Simulation summary

DFT-r2SCAN gives SrAg8In3 (R3m) an interband ε2 (0.5 eV) of 132, an interband ε2 (0.75 eV) of 62, an interband ε2 (1 eV) of 31, an interband ε2 (1.25 eV) of 27, an interband ε2 (1.5 eV) of 26 and an interband ε2 (2 eV) of 16.
DFT-r2SCAN gives VZn3 (P4/mmm) an interband ε2 (0.5 eV) of 60, an interband ε2 (0.75 eV) of 27, an interband ε2 (1 eV) of 24, an interband ε2 (1.25 eV) of 24, an interband ε2 (1.5 eV) of 20 and an interband ε2 (2 eV) of 22.
r²SCAN+rVV10 predicts that La4P2Te (R-3m) has an interband ε2 (0.5 eV) of 9.7, an interband ε2 (0.75 eV) of 11, an interband ε2 (1 eV) of 13, an interband ε2 (1.25 eV) of 11, an interband ε2 (1.5 eV) of 7.4 and an interband ε2 (2 eV) of 4.7.
DFT-r2SCAN gives Zr2RuAg (P4/mmm, No. 123) an interband ε2 (0.5 eV) of 54, an interband ε2 (0.75 eV) of 36, an interband ε2 (1 eV) of 36, an interband ε2 (1.25 eV) of 29, an interband ε2 (1.5 eV) of 23 and an interband ε2 (2 eV) of 16.
DFT-r2SCAN gives Zr2CoRu (Fm-3m, No. 225) an interband ε2 (3 eV) of 20 and an interband ε2 (5 eV) of 13.
DFT-r2SCAN gives Y2Ir3PdGe4 (P-4m2, No. 115) an interband ε2 (0.5 eV) of 49, an interband ε2 (0.75 eV) of 55, an interband ε2 (1 eV) of 44, an interband ε2 (1.25 eV) of 36, an interband ε2 (1.5 eV) of 24 and an interband ε2 (2 eV) of 12.
DFT-r2SCAN gives WRh2Ir (Amm2, No. 38) an interband ε2 (3 eV) of 43 and an interband ε2 (5 eV) of 11.
DFT-r2SCAN predicts that TaFeIrAl (F-43m, No. 216) has an interband ε2 (3 eV) of 21 and an interband ε2 (5 eV) of 13.
DFT-r2SCAN gives Y8CN3S3 (R-3m) an interband ε2 (0.5 eV) of 38, an interband ε2 (0.75 eV) of 14, an interband ε2 (1 eV) of 7.5, an interband ε2 (1.25 eV) of 4.8, an interband ε2 (1.5 eV) of 3.8 and an interband ε2 (2 eV) of 4.1.
DFT-r2SCAN gives SrRh(BO3)2 (R-3, No. 148) an interband ε2 (3 eV) of 4.0 and an interband ε2 (5 eV) of 4.2.
DFT-r2SCAN gives Ca6Al2NF (Fm-3m) an interband ε2 (0.5 eV) of 3.1, an interband ε2 (0.75 eV) of 1.1, an interband ε2 (1 eV) of 0.87, an interband ε2 (1.25 eV) of 1.5, an interband ε2 (1.5 eV) of 3.2 and an interband ε2 (2 eV) of 6.3.
DFT-r2SCAN gives Hf2Zr3In (Pmc21, No. 26) an interband ε2 (0.5 eV) of 59, an interband ε2 (0.75 eV) of 51, an interband ε2 (1 eV) of 48, an interband ε2 (1.25 eV) of 39, an interband ε2 (1.5 eV) of 35 and an interband ε2 (2 eV) of 24.
DFT-r2SCAN predicts that CrAl (P4/nmm, No. 129) has an interband ε2 (3 eV) of 24 and an interband ε2 (5 eV) of 10.
DFT-r2SCAN gives La2YMg9 (R-3m, No. 166) an interband ε2 (3 eV) of 9.9 and an interband ε2 (5 eV) of 2.9.
DFT-r2SCAN predicts that Sr2Ni2Cu (Immm, No. 71) has an interband ε2 (0.5 eV) of 41, an interband ε2 (0.75 eV) of 35, an interband ε2 (1 eV) of 24, an interband ε2 (1.25 eV) of 22, an interband ε2 (1.5 eV) of 17 and an interband ε2 (2 eV) of 13.
DFT-r2SCAN predicts that TiFe3C (Pm-3m) has an interband ε2 (3 eV) of 18 and an interband ε2 (5 eV) of 11.
DFT-r2SCAN predicts that ScVZn4 (F-43m, No. 216) has an interband ε2 (0.5 eV) of 25, an interband ε2 (0.75 eV) of 11, an interband ε2 (1 eV) of 13, an interband ε2 (1.25 eV) of 19, an interband ε2 (1.5 eV) of 15 and an interband ε2 (2 eV) of 27.
DFT-r2SCAN gives Sr2Au4Ge3Sb (P-4m2, No. 115) an interband ε2 (3 eV) of 12 and an interband ε2 (5 eV) of 6.9.
DFT-r2SCAN gives CaPd4Sb2 (P42/mnm) an interband ε2 (3 eV) of 7.4 and an interband ε2 (5 eV) of 5.2.
DFT-r2SCAN gives La3YCu4 (P4/mmm, No. 123) an interband ε2 (3 eV) of 8.8 and an interband ε2 (5 eV) of 8.1.
DFT-r2SCAN predicts that Y2Al3Ge2 (C2/m) has an interband ε2 (0.5 eV) of 37, an interband ε2 (0.75 eV) of 42, an interband ε2 (1 eV) of 36, an interband ε2 (1.25 eV) of 32, an interband ε2 (1.5 eV) of 28 and an interband ε2 (2 eV) of 28.
r²SCAN+rVV10 gives NiPtBi (P-3m1, No. 164) an interband ε2 (3 eV) of 13 and an interband ε2 (5 eV) of 6.6.
DFT-r2SCAN gives Ba2Cu5Zn5 (Pmmm) an interband ε2 (0.5 eV) of 72, an interband ε2 (0.75 eV) of 46, an interband ε2 (1 eV) of 38, an interband ε2 (1.25 eV) of 26, an interband ε2 (1.5 eV) of 16 and an interband ε2 (2 eV) of 11.
DFT-r2SCAN gives CaPdSn2 (Cmcm, No. 63) an interband ε2 (0.5 eV) of 40, an interband ε2 (0.75 eV) of 28, an interband ε2 (1 eV) of 15, an interband ε2 (1.25 eV) of 16, an interband ε2 (1.5 eV) of 16 and an interband ε2 (2 eV) of 17.